DFT results

| Compound | Symmetry | Functional | Bulk modulus [GPa] |
|---|---|---|---|
| palladium zinc antimonide (Pd12ZnSb3) | P4/mmm, #123 | r2SCAN | 161 |
| niobium gallium nitride (Nb3GaN) | Cmcm, #63 | r2SCAN | 220 |
| C6H12O4S | P2_1, #4 | r2SCAN+rVV10 | 22 |
| CMgN2 | Pnma, #62 | r2SCAN | 90 |